Calculated properties

| formula | space group | case | functional | density of states within about 0.2 eV of the Fermi energy [states/eV per atom] | average Fermi velocity [10⁵ m/s] | spin polarisation near the Fermi level [%] | maximum local spin moment [μ_B] | E_strain [meV atom⁻¹] | average in-plane stress (σxx + σyy)/2 (tensile > 0) [GPa] |
|---|---|---|---|---|---|---|---|---|---|
| full-Heusler ZrCo2Ga | Fm-3m | biaxially strained by +1% in the (001) plane | r2SCAN | 0.371 | 3.886 | 72.53 | 0.820 | 1.199 | 2.371 |